{"formula": "monoclinic WRu3O8", "sg": "P2/m", "xc": "r2SCAN+rVV10", "remark": "doubtful: the average over energy may be far from the value at the Fermi level itself, and can even change the other way", "N(E) within ~0.4 eV of EF [states/eV per atom]": 0.543}